DFT results

Calculations on Sc3AlB8 [P6/mmm] (spin-orbit: if heavy) with DFT (r2SCAN) yield a ρph(300 K) along the best-conducting direction (r2SCAN, SOC-corrected where applicable) of 15.15 uOhm cm, a r2SCAN electrical resistivity anisotropy ratio (max/min, including any SOC correction) of 1.17, a r2SCAN Ziman electron-phonon resistivity at 77 K, SOC-corrected where applicable of 0.55 uOhm cm, a relative temperature coefficient of the electron-phonon resistivity, d(ln ρ)/dT, at 300 K of 0.539 % per K, a Drude momentum relaxation time of electrons at 300 K in r2SCAN, with any spin-orbit coupling correction included of 16.8 fs and a Drude plasma frequency from r2SCAN, SOC-corrected where applicable of 4.16 eV.
Calculations on Al9 Co2 Sr1 [P6/mmm, No. 191] (spin-orbit: if heavy) with DFT (r2SCAN) yield a ρph(300 K) along the best-conducting direction (r2SCAN, SOC-corrected where applicable) of 8.05 uOhm cm, a r2SCAN electrical resistivity anisotropy ratio (max/min, including any SOC correction) of 2.02, a r2SCAN Ziman electron-phonon resistivity at 77 K, SOC-corrected where applicable of 1.31 uOhm cm, a phonon-limited TCR at 300 K (r2SCAN, including any SOC correction) of 0.398 % per K, a Drude momentum relaxation time of electrons at 300 K in r2SCAN, with any spin-orbit coupling correction included of 36.3 fs and a Drude plasma frequency from r2SCAN, SOC-corrected where applicable of 3.33 eV.